DFT results

α-cristobalite SiO2(101) with 4.9 single silanols per nm², band of the O-H stretch of weakly hydrogen-bonded OH bonded to Si (one mode per cell) at the reacting site before the step O-MoOCl3* + H2S → O-MoOCl2(SH)* + HCl (earlier: MoOCl4 binds at O-H and loses Cl as HCl), 1.6 nm² cell by rev-vdW-DF2 -> mean length of the stretching bonds 0.973 Å